compound & symmetry & system & functional & result \\
\hline
intermetallic TaNi$_{3}$ & - & (0001) surface slab, about 13 Å thick, with Co for the outermost Ni & BEEF-vdW & net magnetization 0.07 μB/atom \\
thortveitite-type indium germanate & - & lithium at the indium position, 1 in 6 & DFT-r2SCAN & energy of substitution 4.62 eV \\
InCuGa2O4 & C2/m & neutral Ga-on-Cu antisite, 32-atom cell & DFT (LDA) & density of states N(E) averaged over approximately E$_{F}$ ± 0.4 eV 0.153 states/eV per atom \\
HgZn4S4Se & Imm2 & (100) surface, 7.8 Å film & DFT-HSE06 & computed min. direct gap 2.484 eV \\